## glassy InGaZnO4, O atom (bonded to 1 In, 1 Ga and 1 Zn; 3.09 Å from the defect) at interstitial H (charge +1; as a hydroxyl; nearest metals Zn at 2.3 Å, In at 2.5 Å, In at 2.6 Å, Ga at 2.8 Å and Zn at 3.0 Å)
HSE06 on r²SCAN geometries results
remark: such values missed their lab check; a learned potential made the glass
¹⁷O NMR quadrupolar coupling parameter C_Q: 5.51 MHz